Crystal; Space group; Theory; Remark; d_min(F-F) [angstrom]; Minimum F-V distance [angstrom]; d_min(V-V) [angstrom]
VF2; P42/mnm; rev-vdW-DF2; "has imaginary modes; open d shells are described poorly without a U"; 2.613; 2.072; 3.272